Calculated properties

Task: estimate the r2SCAN meta-GGA result for cleavage on the (001) plane of Pt2Si (space group I4/mmm) (cut between atomic planes 1.49 Å apart, with Si outermost on one side and Pt on the other).
Answer: energy per unit area to pull the two half-crystals rigidly apart by 1.4 Å 2.900 J/m^2, energy per unit area to pull the two half-crystals rigidly apart by 1.9 Å 3.413 J/m^2, energy per unit area to pull the two half-crystals rigidly apart by 2.6 Å 3.734 J/m^2, energy per unit area to pull the two half-crystals rigidly apart by 3.6 Å 3.884 J/m^2 and unrelaxed W_sep at large separation 3.934 J/m^2

Q: What does LAK on r2SCAN geometries give for an O atom (bonded to 2 Ga and 2 Zn; 2.44 Å from the defect) at interstitial H (charge -1; as H on metal; nearest metals Ga at 1.7 Å, Zn at 1.8 Å, Ga at 2.2 Å, Zn at 3.0 Å and Ga at 3.1 Å) in amorphous Ga-Zn oxide (Ga:Zn = 2:1) (remark: such values missed their lab check; a learned potential made the glass; usually not the lowest form at this charge)?
A: The ¹⁷O C_Q is -3.30 MHz.